Simulation summary

SrAl2H2 in P-3m1 (on the lattice of SrGa2H2) was studied in DFT-LDA, where its density of states within about 0.2 eV of the Fermi level equals 0.073 states/eV per atom.
Within BEEF-vdW, ordered Sr0.5Ca0.5Au in Amm2 is found to have a density of states within about 0.2 eV of the Fermi level of 0.636 states/eV per atom and a mean Fermi velocity of 5.020 10⁵ m/s.
Within AM05, delafossite PdCoO2 in R-3m is found to have a density of states within about 0.2 eV of the Fermi level of 0.204 states/eV per atom and a mean Fermi velocity of 4.209 10⁵ m/s.
Within LDA (VWN), ZrPtSe3Te in P3m1 is found to have a density of states within about 0.2 eV of the Fermi level of 0.196 states/eV per atom.
Within HSE, the Ir-Cu-Zn compound Ir2CuZn in P4mm is found to have a density of states within about 0.2 eV of the Fermi level of 0.458 states/eV per atom, a mean Fermi velocity of 5.022 10⁵ m/s, a shear modulus (Hill average) of 100.7 GPa, a Young's modulus (Hill average) of 258.1 GPa, an elastic constant C11 of 417.4 GPa and an elastic constant C12 of 101.4 GPa.
Within SCAN+rVV10, TiCoSi in P-62m is found to have a density of states within about 0.2 eV of the Fermi level of 0.633 states/eV per atom.
calcium lanthanum aluminum nitride (Ca2LaAlN) in P4/mmm was studied in GGA-PBEsol, where its density of states within about 0.2 eV of the Fermi level equals 1.000 states/eV per atom, its shear modulus (Hill average) equals 36.99 GPa, its Young's modulus (Hill average) equals 91.72 GPa, its elastic constant C11 equals 93.86 GPa, its elastic constant C12 equals 27.35 GPa and its elastic constant C13 equals 43.97 GPa.
Within optB88-vdW, NbMo2Se2Te4 in P-6m2 is found to have a density of states within about 0.2 eV of the Fermi level of 0.509 states/eV per atom.